Computed values

We ran RPBE on an isolated Al adatom on tetragonal D0_22 Al3Hf(112) with Al termination (top atoms shifted to the lowest form found in the cut's own cell) (remark: the same calculation in r2SCAN missed its lab check on pure metals' adatoms; uses lower magnetic states in which it wasn't relaxed) and found that its E_m∥, migration barrier in the [11-1] direction is 0.84 eV, its effective diffusion barrier along [11-1], formation energy plus migration barrier, stoichiometric crystal at 300 °C is 1.29 eV, its activation energy for migration across [11-1] is 0.74 eV and its diffusion activation energy normal to [11-1], including the defect formation energy, for the stoichiometric crystal at 300 °C is 1.18 eV.
When P21/c-phase HfO2 with 12.5% of cation sites Al, 6.25% of cation sites Si and 3.12% of O sites vacant to compensate charge (stress-free, one quasi-random Hf26Al4Si2O62 cell) is calculated with DFT-PBEsol (remark: not checked against measurements), the smallest pseudocubic lattice constant is 5.065 angstrom, the pseudocubic lattice parameter b_pc, with a_pc ≤ b_pc ≤ c_pc is 5.071 angstrom and the longest pseudocubic lattice parameter is 5.286 angstrom.
We ran a collision-limit estimate on PBE0-D3(BJ) on the gas-phase reaction OsO3 → OsO2 + O (remark: not checked against measurements) and found that its log₁₀ of the upper-bound high-pressure-limit rate coefficient in s⁻¹ at 200 °C is -45.7, its log₁₀ of the upper-bound high-pressure-limit rate coefficient in s⁻¹ at 300 °C is -34.5 and its log₁₀ of the upper-bound high-pressure-limit rate coefficient in s⁻¹ at 400 °C is -26.7.
We ran r²SCAN+rVV10 on polar orthorhombic Hf0.5Zr0.5O2 (space group Pca2₁) ((111) film at +1% biaxial strain, one quasi-random Hf16Zr16O64 cell, uniform polarization reversal with oxygen crossing the cation planes, through Pbcm) and found that its average volume per cation in the transition-state structure is 33.25 Å^3 and its calculated band-gap energy (at the transition state) is 4.64 eV.